According to SevenNet-0 (machine-learned potential), MgB4 (space group Pnma) (-1.2% biaxial strain in the (100) plane) has an E(ε) − E(0) of 2.356 meV/atom and a half-trace of the in-plane stress tensor (compression negative) of -3.425 GPa.

At the DFT (r2SCAN) level, MgNi2O3 (space group #12) shows a maximum site-projected spin moment of 1.692 μB.

At the PET-OMat-S (machine-learned potential) level, SrMoFeP2 (space group I-4m2) shows a C44 of 31.35 GPa, a Poisson's ratio (Voigt–Reuss–Hill average) of 0.333, a polycrystalline longitudinal elastic wave velocity v_l of 4.516 km s⁻¹, a v_t (polycrystal) of 2.258 km s⁻¹ and a Debye temperature derived from elastic moduli of 284.3 K.

At the DFT (PBEsol) level, Fe2CrCSn (space group #123) (biaxial ε_∥ = +1%, (001) plane) shows a calculated band gap of 0.00 eV.